A15 InNb₃, hafnium substitutional on niobium, sublattice concentration 1/24 | HSE06 (remark: doubtful: the cell isn't fully relaxed) | D(E) averaged from about 0.4 eV below to about 0.4 eV above EF: 0.846 states/eV per atom